compound	symmetry	system	theory	calculated Kane energy at the minimum direct band gap [eV]
wadsleyite (Mg2SiO4)	Imma	gap: HSE06, wavelength: 589, thickness: 500	r2SCAN	0.72